second transition state in the aqueous cleavage of the Zr-N bond of ZrF3-NHZr(OH)3 (a cluster model of the oxidised surface of a nitride of Zr) by HF2⁻, 3 further explicit waters, etchant at 1 mol/L, a path on which the metal first binds the new group; at this point: Zr-F forms by ωB97M-V/SMD//B3LYP-D4 => Zr-N Wiberg bond order (bond to the leaving group) 0.51, Zr-F Wiberg bond order (forming bond) 0.07